Computed values

formula & system & theory & remark & result \\
\hline
the reaction Sc(Me-amd)Cp2(g) + 4 Al(CH3)3(g) → Al3Sc(s) + AlCp(g) + CpH(g) + CH3NCCH2(g) + 6 C2H4(g) + HCN(g) + 7 H2(g) & Me-amd: N,N'-dimethylacetamidinate & ωB97M(2) with measured sublimation enthalpies and rev-vdW-DF2's formation energy of the solid & the same calculation in ωB97M-V missed its lab check & reaction enthalpy ΔH at T = 298 K 12.54 eV \\
(101) surface of m-phase (P21/c) HfO$_{2}$ & with water at a chemical potential of -1.5 eV from a free molecule's energy at 0 K, lowest termination found & r²SCAN+rVV10 & not checked against measurements & water coverage 4.9 H2O per nm² \\
otherwise hydrogen-covered silicon (001)-(2×1) surface & reaction H* + Cl* → HCl(g) (recombinative desorption) at the two atoms of one dimer (Si-H and Ge-Cl), 2.36 nm² cell & rev-vdW-DF2//r²SCAN+rVV10 & r2SCAN+rVV10 missed its lab check on barriers; no saddle was found & reaction barrier 2.23 eV \\
diffusion of the Ni self-interstitial along the (101) twin boundary in MnP-type NiSi & - & GGA-PBEsol & not checked against measurements & activation energy for migration along [010] 0.22 eV \\